DFT results

K2ReCl6 in P4/mmm, no. 123 by r²SCAN+rVV10 -> maximum on-site magnetic moment 1.85 μB, saturation magnetization 0.15 T, modulus of the electron spin polarization P(E_F) 100 %, E(lowest non-FM order) − E(FM) 11 meV per magnetic atom [experimental value: K2ReCl6 (Fm-3m): ordered moment 2.7 μB (for Re, neutron diffraction)]